First-principles data

orthorhombic TiCdNa2F8 (Cmmm); r2SCAN; E_g (r2SCAN, no SOC) 3.96 eV
hexagonal Pt8SrBaB2 (P6/mmm); r2SCAN; product of resistivity and electron mean free path along the least favourable axis 23.8 ×10⁻¹⁶ Ω m²
monoclinic IrSrCl6 (C2/c); r²SCAN+rVV10; ħω_p 0.79 eV; rms band velocity at the Fermi level 1.10 ×10⁵ m/s; ρλ 96.8 ×10⁻¹⁶ Ω m²; smallest principal plasma frequency 0.57 eV; ω_p,max 0.98 eV; electrical resistivity times electron mean free path (ρ·λ) for transport along the best axis 66.4 ×10⁻¹⁶ Ω m²
tetragonal PtNbTa2 (P42/mmc); r2SCAN; mean atomic volume 17.2 Å³/atom
orthorhombic PaYKS4 (Imma); r²SCAN+rVV10; Pa–S nearest-neighbor distance 2.73 angstrom; Y–S nearest-neighbor distance 2.75 angstrom; K–S nearest-neighbor distance 2.92 angstrom
rhombohedral Nb2Ta2Zr (R-3m); r2SCAN; compression modulus 160 GPa
monoclinic Ge2IrTe2Se2 (C2/m); r²SCAN+rVV10; optical reflectivity R at 450 nm 39 %; optical reflectivity R at 550 nm 44 %; optical reflectivity R at 633 nm 38 %; optical reflectivity R at 650 nm 37 %
rhombohedral Ti2SbS (R3m); r2SCAN; number of electrons in occupied 3d states per Ti atom 3.1; occupied Ti 3d band center relative to the Fermi level -2.53 eV; number of electrons in occupied 5s states per Sb atom 1.6; occupied Sb 5s band center relative to the Fermi level -10.13 eV; number of electrons in occupied 5p states per Sb atom 3.7; occupied Sb 5p band center relative to the Fermi level -3.44 eV
C22H24Cd2N10O12S2 (P-1); r²SCAN+rVV10; average QTAIM charge of Cd 1.33 e; average QTAIM charge of C 0.27 e; average QTAIM charge of O -0.57 e; average QTAIM charge of N -0.44 e; average QTAIM charge of H 0.11 e; average QTAIM charge of S 0.04 e
orthorhombic Co4La3 (Immm); r2SCAN; ħω_p 1.00 eV; rms band velocity at the Fermi level 1.77 ×10⁵ m/s; ρλ 93.3 ×10⁻¹⁶ Ω m²; smallest principal plasma frequency 0.70 eV; ω_p,max 1.26 eV; electrical resistivity times electron mean free path (ρ·λ) for transport along the best axis 61.9 ×10⁻¹⁶ Ω m²
orthorhombic La3PS2 (Immm); r²SCAN+rVV10; compression modulus 84 GPa
cubic Zn4MgSc (F-43m); r2SCAN; wavelength of the dip in reflectivity 570 nm; R at the reflectance dip 65 %
hexagonal IrY2Si3 (P63/mmc); r2SCAN; real part of the dielectric function at 633 nm 4.0; optical dielectric constant (imaginary part, 633 nm) 18
trigonal Pd2IrSb6 (P-31m); r2SCAN; optical absorption per unit volume of a small spherical particle in water between 400 and 700 nm 10 μm²/μm³; optical absorption per unit volume of a small spherical particle in water between 700 and 1350 nm 3.4 μm²/μm³
orthorhombic SnCuNi2 (Pmmn); r2SCAN; product of resistivity and electron mean free path along the least favourable axis 13.9 ×10⁻¹⁶ Ω m²
triclinic Ti2KCsBr8 (P-1); r²SCAN+U+rVV10; formation energy per atom -1.56 eV/atom
cubic NaCl3 (Pm-3n); r2SCAN; perceptual lightness L* 91; a* (CIELAB colour) -2; CIE b* 10; chroma in the CIE L*a*b* colour space 10
monoclinic AuYSrSe3 (P21/m); r²SCAN+rVV10; valence-band separation E_v1 − E_v2 0.55 eV
triclinic C13H17ClN4O (P-1); r²SCAN+rVV10; mean atomic volume 9.6 Å³/atom
orthorhombic PtAc2O4 (Cmce); r2SCAN; mean Pt Bader volume 20.9 Å³; mean Ac Bader volume 21.0 Å³; mean O Bader volume 13.2 Å³
NaSiP (Cmcm); HSE06; calculated bandgap energy 0.00 eV
monoclinic AuK4ICl2 (P2/m); r²SCAN+SOC; spin splitting of the valence band 0.00 meV; coefficient α of the SOC-induced valence-band spin splitting 0.00 eV Å; conduction-band spin splitting 0.00 meV; spin-splitting coefficient α for conduction electrons 0.00 eV Å
triclinic GaNpO6H2 (P-1); r2SCAN; main component V_zz of the EFG tensor at Ga -10.3 ×10²¹ V/m²; EFG asymmetry (Ga) 0.25; Ga quadrupolar coupling magnitude 42.5 MHz; highest Ga NQR frequency 21.5 MHz; main component V_zz of the EFG tensor at Np -57.8 ×10²¹ V/m²; EFG asymmetry (Np) 0.41
C12H13N5O2 (P-1); r²SCAN+rVV10; number of electrons in occupied 2p states per N atom 3.5; barycentre of the filled part of the N 2p band referenced to the valence band edge E_v -4.96 eV
monoclinic Ga4Au2Zr3 (C2/m); r2SCAN; first-neighbor distance r(Ga–Ga) 2.50 angstrom; Au–Ga nearest-neighbor distance 2.52 angstrom; Zr–Ga nearest-neighbor distance 2.88 angstrom
monoclinic GaNaBr3 (P21/m); r²SCAN+rVV10; average QTAIM charge of Na 0.87 e; average QTAIM charge of Ga 0.99 e; average QTAIM charge of Br -0.62 e
monoclinic InAu6Ba2Ge (C2/m); r2SCAN; Fermi-level DOS projected onto Ba 5d orbitals (per eV per Ba atom) 0.45; Fermi-level DOS projected onto Au 5d orbitals (per eV per Au atom) 0.072; Fermi-level DOS projected onto In 5s orbitals (per eV per In atom) 0.082; Fermi-level DOS projected onto In 5p orbitals (per eV per In atom) 0.52; Fermi-level DOS projected onto Ge 4s orbitals (per eV per Ge atom) 0.084; Fermi-level DOS projected onto Ge 4p orbitals (per eV per Ge atom) 0.44
orthorhombic NpBa2KO5 (Immm); r²SCAN+U; magnitude of m_s(Np) with SOC 1.72 Bohr magnetons
NaInGeSe4 (I-4); r²SCAN+rVV10; m_e* 0.29 m_e
monoclinic C4H4O4Pb (P21/c); r²SCAN+rVV10; effective mass of electrons along the crystallographic b axis 0.68 m_e; electron mass 3° off the c-axis 2.2 m_e; m_e* (3° from a*) 29 m_e
hexagonal SnZrHfC (P63mc); r2SCAN; number of electrons in occupied 5d states per Hf atom 3.0; number of electrons in occupied 4d states per Zr atom 3.0; occupied Zr 4d band center relative to the Fermi level -2.86 eV; number of electrons in occupied 5s states per Sn atom 1.4; occupied Sn 5s band center relative to the Fermi level -7.77 eV; number of electrons in occupied 5p states per Sn atom 2.8
orthorhombic Na2GeOS2 (Cmc21); r²SCAN shifted to the HSE06 gap; refractive index along the a axis at 589 nm 2.06; refractive index n along [010] at λ = 589 nm 1.86; index of refraction for c-polarized light (589 nm) 1.83